Simulation summary

- PbIn2CdBa (I4mm, no. 107): r2SCAN planar-surface αs 37 %, plasmonic figure of merit −ε′/ε″ at 532 nm 0.37, 532 nm reflectivity 63 %, visible light transmission (VLT) at 10 nm film thickness 17 %, variation of reflectance R with polarisation at 532 nm 4 points
- MgPt4In4 (R-3m): r2SCAN planar-surface αs 31 %, plasmonic figure of merit −ε′/ε″ at 633 nm 1.07, 633 nm reflectivity 71 %, visible light transmission (VLT) at 10 nm film thickness 38 %